Calculated properties

DD-PBE0 on HSE06 geometries predicts that aluminum on the zirconium site next to an oxygen vacancy (Al_Zr–V_O) in monoclinic ZrO2 [P21/c] (charge +2, spin 1/2, on the O site with 3 Zr at a mean 2.09 Å, about C1 symmetry, nucleus: Zr with 7 O at 2.04 to 2.30 Å, 4.35 Å from the atom with the most spin) (remark: the isotropic part lacks core polarization) has a ⁹¹Zr anisotropic hyperfine coupling constant b (A∥ = a + 2b) of -1.83 MHz.